Computed values

At the MS1 level, a (11-20) slab of CuSr<sub>2</sub>Ba (No. 166) (8.7 Å film) shows a density of states within about 0.2 eV of the Fermi energy of 1.374 states/eV per atom.

At the MS2 level, a v<sub>Zn</sub><sup>×</sup> center (site 1 of 2) in Zn<sub>2</sub>Cd<sub>3</sub>Mg<sub>3</sub>S<sub>8</sub> (No. 81) (32-atom cell) shows a total magnetization of the cell of 2 Bohr magnetons and a largest on-site spin moment of 0.285 Bohr magnetons.

According to BEEF-vdW, a (100) slab of GaZnSr (No. 44) (9.2 Å film) has a calculated band gap of 0.00 eV.

According to OFR2, LaCo2Pt2Si (Cmmm) has a net magnetic moment μ of 0.32 μ_B/atom.

At the GGA-PBEsol level, an In<sub>Si</sub> center (site 2 of 3) in Ir<sub>3</sub>TiLa<sub>2</sub>Si<sub>4</sub> (No. 21) (1 in 12) shows an energy of substitution of 1.79 eV.

At the HSE level, a film, in (10-10) orientation, of Nb<sub>3</sub>Ti<sub>3</sub>GeSi<sub>2</sub> (about 12 Å thick (on the ordered crystal's own axes), with Sn for the outermost Si) shows a density of states within about 0.2 eV of the Fermi energy of 0.482 states/eV per atom.

According to GGA-PBEsol, a (100) film of ScGeO (about 7 Å thick (on the ordered crystal's own axes)) has a density of states within about 0.2 eV of the Fermi energy of 0.451 states/eV per atom.

According to r²SCAN, a B<sub>C</sub> center (next to 2 Ta and 4 Ti) in Ta<sub>3</sub>Ti<sub>5</sub>C<sub>4</sub> (No. 8) (1 in 8) has an energy of substitution of 1.01 eV.

According to TASK, Bi4STe2Se3 (Cm) has a calculated band gap of 1.36 eV.

According to r²SCAN+D4, an In<sub>Ga</sub> center in Ga<sub>2</sub>CaAs<sub>2</sub> (No. 194) (1 in 28) has an energy of substitution of 0.14 eV.

According to mBEEF, a film, in (001) orientation, of NiPd<sub>2</sub> (about 12 Å thick ({110} on the underlying cubic axes)) has a work function of 4.41 eV.

At the GGA-PBEsol level, a (11-20) slab of Cu<sub>2</sub>NiSr (No. 160) (4.1 Å film) shows a density of states within about 0.2 eV of the Fermi energy of 0.558 states/eV per atom.

According to r²SCAN, Al<sub>3</sub>GaP<sub>3</sub>As (No. 8) has a length of lattice vector a of 12.95 Å, a b-axis length of 3.905 Å and a c of 6.763 Å.

At the TASK level, a two-dimensional crystal of GaYI<sub>4</sub> (No. 12) (1 layer) shows an electron affinity χ of 3.15 eV.

According to rVV10, VNbTa<sub>2</sub>S<sub>10</sub> (No. 6) has a mean atomic volume of 27.4 Å3/atom.

At the r²SCAN level, MoReVO<sub>8</sub> (No. 156) (remark: doubtful: it includes the strain energy of another functional's geometry) shows a ΔH<sub>f</sub> of -2.05 eV per atom.

At the r²SCAN level, the (010) surface of SrAgAl2Si (Imm2) (8.8 Å film) shows a work function of 3.67 eV.

At the LDA level, MoPt2Si3 (Pmc21) shows a density of states within about 0.4 eV of the Fermi energy of 0.219 states/eV per atom.

According to PET-OMat-S (machine-learned potential), a (110) slab of GaZn<sub>4</sub>Au (No. 123) (9.7 Å film) has a specific surface energy of 0.37 J/m².

At the AM05 level, the (11-20) surface of Sc2AuGa3 (P3m1) (10.8 Å film) shows a work function of 3.98 eV.

At the HSE06+D3(BJ) level, a N<sub>S</sub> center (next to 3 Hf) in Sn<sub>2</sub>HfS<sub>2</sub>Se<sub>4</sub> (No. 156) (1 in 8) shows a calculated gap between the highest occupied and lowest unoccupied levels of 0.000 eV.

According to r²SCAN+SOC, a (010) slab of La<sub>6</sub>SbTe<sub>3</sub>S<sub>2</sub> (No. 12) (6.5 Å film) (remark: doubtful: it includes the strain energy of another functional's geometry) has a specific surface energy of 0.86 J/m².

At the MS1 level, SnSi<sub>3</sub>CGe<sub>3</sub> (No. 160) shows a density of states within about 0.4 eV of the Fermi energy of 0.032 states/eV per atom.

According to GGA-PBEsol, Pt substituting for In in orthorhombic InS (Pnnm) (1 in 16) has a length of lattice vector a of 3.910 Å, a b-axis length of 11.22 Å, a c of 3.922 Å, a mean dopant-site bond length (CN = 4) of 2.413 Å and a volumetric strain based on volume per atom of -6.667 %.